| Formula | Method | Remark | ΔE_seg (reference: same defect in bulk RhAl, negative = segregation favored) [eV] |
|---|---|---|---|
| grain-boundary diffusion of interstitial F along the Σ3 (112)[1-10] STGB of CsCl-type RhAl | PBEsol | not checked against measurements | -1.50 |